compound	symmetry	method	average volume per atom [Å3/atom]
orthorhombic LiCaN	Pnma	r2SCAN	14